γ-barium metaphosphate by r²SCAN+rVV10 => ε_s 7.1
Cs₂NaGaAs₂ [No. 72] by r²SCAN+rVV10 => ε_s 11.3
Zn₂PI [No. 122] by r²SCAN+rVV10 => ε_s 11.7
WSe2 [P-6m2] by r²SCAN+rVV10 => ε_s 10.3; vs expt.: WSe2 (P63/mmc): static permittivity 9 (along c)
TlAgCdSe₂ [No. 10] by r²SCAN+rVV10 => ε_s 23.0
NaSrAs [Pnma] by r²SCAN+rVV10 => ε_s 15.3
Na₃LuF₆ [No. 11] by DFT-r2SCAN => ε_s 10.1
Pb₃I₂Br₄ [No. 164] by r²SCAN+rVV10 => ε_s 17.1